With r2SCAN+rVV10, we obtain for rhombohedral AcBr2F [R3m, No. 160] a distance to the next valence band of 0.25 eV. Calculations on CsPbAsBr6 [P312] with r2SCAN+rVV10 yield a distance to the next valence band of 0.07 eV.